Relaxed structures from a DFT study of an O vacancy holding one H in amorphous In-W oxide (In:W = 5:1)

They can include metastable forms and reference structures, such as a clean host or a free molecule. Learned potentials proposed many of the starting structures, and made any amorphous part.

A periodic cell (HIn50O104W10, charge +1), relaxed in HSE06:
165
Lattice="13.1715 0 0 0 13.1715 0 0 0 13.1715" pbc="T T T"
O 8.232 10.891 0.025
In 8.246 2.619 0.146
W 6.567 10.053 0.133
In 1.806 10.666 0.237
In 1.538 0.788 0.49
O 2.37 3.102 0.577
O 9.72 3.955 0.569
In 11.873 9.41 0.564
O 6.363 0.657 0.737
O 12.82 1.907 0.798
O 3.302 12.526 0.809
In 9.619 12.346 0.852
O 12.2 5.026 1.031
In 0.645 6.227 1.039
O 4.072 6.737 1.218
In 6.252 7.042 1.22
O 5.808 10.936 1.476
O 7.469 8.751 1.552
O 10.078 6.845 1.736
O 13.153 10.734 1.681
O 4.255 2.021 1.785
O 7.104 2.848 1.836
O 13.064 8.001 1.874
O 2.62 9.971 2.005
O 11.255 0.212 2.093
W 5.852 1.528 2.285
In 10.348 4.859 2.325
O 2.029 5.44 2.419
O 10.682 9.74 2.408
O 1.285 1.026 2.541
In 3.99 11.475 2.533
W 12.4 1.781 2.561
O 8.716 11.736 2.62
In 2.409 3.026 2.712
O 11.049 2.877 2.898
O 5.766 5.831 2.869
W 3.77 5.987 2.908
In 11.854 11.661 3.035
In 8.654 9.51 3.102
O 0.392 3.324 3.183
In 11.352 7.815 3.188
In 0.982 9.614 3.237
O 5.602 13.124 3.227
H 9.282 11.921 3.391
O 8.707 5.029 3.762
O 5.85 2.553 3.94
O 3.832 4.352 3.853
In 9.162 1.389 4.01
O 11.307 5.861 4.024
O 3.607 7.262 3.992
In 6.765 4.485 4.082
O 12.559 0.917 4.222
O 9.439 7.752 4.222
O 4.819 10.392 4.218
In 0 4.965 4.333
O 0.308 11.47 4.352
O 3.055 12.066 4.37
O 3.033 2.054 4.465
In 1.486 0.217 4.607
O 12.596 8.857 4.645
O 0.896 6.795 4.668
O 10.604 11.674 4.717
In 6.457 11.867 4.656
O 7.863 10.347 4.834
O 2.219 9.429 5.029
W 9.352 6.182 5.303
O 7.891 0.034 5.528
W 4.374 2.845 5.49
W 3.518 10.511 5.593
O 7.568 5.923 5.809
In 12.096 10.655 5.824
O 10.184 1.673 5.904
O 5.663 4.117 5.869
O 10.165 4.773 6.05
O 4.933 1.349 6.183
O 0.116 4.183 6.176
W 0.533 7.783 6.162
In 9.058 11.572 6.173
In 12.085 1.094 6.428
O 0.998 1.221 6.377
O 5.285 11.56 6.374
O 9.603 7.218 6.75
O 4.225 9.215 6.784
O 3.334 3.403 6.894
O 12.449 6.83 6.902
O 2.674 11.543 6.874
O 0.244 9.494 6.981
O 1.947 7.416 7.14
In 8.555 1.473 7.175
O 10.454 10.287 7.186
O 12.456 12.277 7.258
In 11.726 4.715 7.397
In 1.254 2.98 7.47
In 6.711 6.016 7.708
In 4.921 13.072 7.715
In 5.93 9.914 7.783
O 7.86 10.651 7.819
In 9.095 8.853 7.903
O 12.178 2.66 8.02
O 9.441 12.925 7.984
O 4.703 6.201 8.07
O 7.117 8.07 8.143
O 6.753 0.8 8.183
In 1 11.056 8.19
In 3.473 7.915 8.471
O 8.366 3.022 8.579
O 1.739 4.62 8.747
In 3.782 4.509 8.805
In 11.006 11.735 8.765
O 3.686 1.06 8.935
O 10.729 5.394 8.996
O 5.535 11.594 9.138
In 7.655 12.24 9.248
O 2.337 9.804 9.272
O 1.252 1.915 9.437
O 5.025 8.967 9.537
O 7.534 5.815 9.7
O 12.557 10.65 9.665
O 1.387 12.501 9.679
In 6.778 2.231 9.774
O 5.433 3.767 9.763
O 9.791 8.605 9.799
In 12.404 2.293 10.05
In 9.231 4.331 9.998
W 2.434 0.656 10.152
O 2.597 7.154 10.221
In 11.043 7.063 10.259
O 13.037 7.145 10.342
In 6.654 7.807 10.297
O 9.458 11.627 10.319
O 11.689 0.244 10.401
In 4.072 10.564 10.499
In 1.195 5.492 10.615
O 7.694 0.594 10.687
In 1.157 8.732 10.686
O 10.485 2.738 10.92
In 9.732 0.693 11.025
O 3.582 12.542 11.043
O 3.001 4.091 11.071
O 12.981 3.979 11.179
O 5.192 6.637 11.217
In 6.304 4.956 11.437
O 7.69 3.398 11.452
In 9.452 9.929 11.524
In 12.555 11.694 11.463
O 10.163 5.644 11.558
O 7.554 9.023 11.678
O 2.249 1.525 11.792
O 4.762 1.823 11.919
O 2.931 9.46 11.993
O 5.655 11.098 12.041
In 3.603 7.423 12.27
O 0.206 9.728 12.252
W 3.637 3.16 12.431
O 10.555 8.376 12.43
In 11.411 4.088 12.517
O 1.732 6.456 12.541
O 0.905 12.367 12.595
In 4.889 12.991 12.661
O 10.925 11.209 12.766
O 9.357 0.908 13.038
O 4.879 4.274 13.01
O 7.393 6.07 13.01
In 9.301 6.805 13.068
O 5.441 8.611 13.141
